Simulation summary

formula	case	method	remark	molecular penetration barrier of the covering layer, gas-phase reference [eV]
Pt(CH2CHCH2)2 adsorbed on Si-terminated PtSi(011) (axes b < a < c) precovered with 5.7 I per nm²	1.58 nm² cell	RPBE//rev-vdW-DF2	a rough estimate, and no saddle	2.94